Computed values

crystal & case & theory & remark & VBM relative to wurtzite, aligned at the anions [eV] & shift of the conduction band minimum from its wurtzite-phase value, referenced to the anions [eV] \\
\hline
zinc blende Zn0.67Mg0.33O with uncompensated vacancies on 4.17% of the O sites & stress-free, one quasi-random Zn32Mg16O46 cell & HSE06 on r2SCAN+rVV10 geometries & not checked against measurements & 0.19 & -0.35 \\
zinc blende ZnS with Mg on 33.3% of the cation sites & stress-free, one quasi-random Zn32Mg16S48 cell & HSE06 on r2SCAN+rVV10 geometries & not checked against measurements & -0.01 & -0.07 \\
layered hexagonal (held flat) ZnS with Mg on 4.17% of the cation sites & stress-free, one quasi-random Zn46Mg2S48 cell & HSE06 on r2SCAN+rVV10 geometries & not checked against measurements & 0.11 & -0.79 \\
layered hexagonal (held flat) AlN with Ga on 16.7% of the cation sites and Lu on 16.7% of the cation sites & stress-free, one quasi-random Al32Ga8Lu8N48 cell & HSE06 on r2SCAN+rVV10 geometries & not checked against measurements & 1.09 & 0.09 \\
rock salt AlN with Ca on 12.5% of the cation sites and Sn on 12.5% of the cation sites & stress-free, one quasi-random Al36Ca6Sn6N48 cell & HSE06 on r2SCAN+rVV10 geometries & not checked against measurements & -0.03 & 1.12 \\
ZnO in the flat-layer P6_3/mmc-type hexagonal structure (planarity imposed), cation sites 12.5% occupied by Y and 6.25% vacant for charge neutrality & fully relaxed, single Zn$_{39}$Y$_6$O$_{48}$ SQS & HSE06 on r2SCAN+rVV10 geometries & not checked against measurements & -0.30 & -0.01 \\
Co-doped rocksalt ZnO with 16.7% of the cation sites substituted & fully relaxed, single Zn$_{40}$Co$_8$O$_{48}$ SQS & HSE06 on r2SCAN+rVV10 geometries & not checked against measurements & -0.04 & 0.35 \\
rock salt Zn0.67Mg0.33O with Ca on 4.17% of the cation sites & stress-free, one quasi-random Zn30Mg16Ca2O48 cell & HSE06 on r2SCAN+rVV10 geometries & not checked against measurements & 0.40 & 0.55 \\
rocksalt-structured GaN with 4.17% of its cation sites taken by Sr and 4.17% by Ge & fully relaxed, single Ga$_{44}$Sr$_2$Ge$_2$N$_{48}$ SQS & HSE06 on r2SCAN+rVV10 geometries & not checked against measurements & 0.03 & -1.34 \\
zinc blende GaN with Li on 12.5% of the cation sites and Si on 25% of the cation sites & stress-free, one quasi-random Ga30Si12Li6N48 cell & HSE06 on r2SCAN+rVV10 geometries & not checked against measurements & 0.46 & -0.05 \\
rocksalt-structured ZnO with 4.17% of its cation sites taken by Na and 4.17% by Ga & fully relaxed, single Zn$_{44}$Na$_2$Ga$_2$O$_{48}$ SQS & HSE06 on r2SCAN+rVV10 geometries & not checked against measurements & 0.02 & 0.25 \\
ZnO in the NaCl (B1) structure with 8.33% lanthanum on the metal sites and compensating metal vacancies on 4.17% of them & fully relaxed, single Zn$_{42}$La$_4$O$_{48}$ SQS & HSE06 on r2SCAN+rVV10 geometries & not checked against measurements & 0.07 & 0.25 \\
rocksalt-structured GaN with 4.17% of its cation sites taken by Be and 4.17% by Ti & fully relaxed, single Ga$_{44}$Be$_2$Ti$_2$N$_{48}$ SQS & HSE06 on r2SCAN+rVV10 geometries & not checked against measurements & 0.13 & -1.11 \\